First-principles data

## TaSbF10 [P-1]
r²SCAN+rVV10 results
electron m* (∥ a): 1.1 m0
effective electron mass at 13° to the [1−1−1] direction: 1.4 m0
effective electron mass at 9° to the [01−1] direction: 1.8 m0